DFT results

r2SCAN meta-GGA run on Ta5Nb2 (I4/mmm), (105) surface finished: vacuum work function = 4.4 eV
r2SCAN meta-GGA run on HfZr3 (P63/mmc), (21-30) surface finished: vacuum work function = 3.3 eV
r2SCAN meta-GGA run on Fe-Co compound Fe6Co (R-3m, #166), (02-27) surface finished: vacuum work function = 3.7 eV
r2SCAN meta-GGA run on hafnium zirconium carbide (Hf4ZrC4) (C2/m, #12), (31-2) surface finished: vacuum work function = 3.5 eV
r2SCAN meta-GGA run on tantalum molybdenum nitride (TaMoN2) (Pmmn, #59), (012) surface finished: vacuum work function = 4.3 eV
r2SCAN meta-GGA run on Y-Ti-Ni compound YTiNi (P4/nmm, #129), (001) surface, non-spin-polarized finished: vacuum work function = 2.6 eV
DFT (PBEsol) run on Nb5Si3 (P63/mcm), (10-12) surface finished: vacuum work function = 4.3 eV
r2SCAN meta-GGA run on zirconium gallium carbide (Zr4GaC2) (Cmcm, #63), (130) surface finished: vacuum work function = 3.7 eV
r2SCAN meta-GGA run on BaPdIn (Pbcm), (210) surface finished: vacuum work function = 2.5 eV
r2SCAN meta-GGA run on Ti-Cu-Ga compound Ti2CuGa (P4/mmm, #123), (111) surface finished: vacuum work function = 4.3 eV
r2SCAN meta-GGA run on Cu-Zr-Sn compound Cu2ZrSn (Fm-3m, #225), (110) surface finished: vacuum work function = 4.6 eV
r2SCAN+rVV10 run on A15 Ti3Ir(321) slab (Pm-3n, #223) finished: vacuum work function = 3.8 eV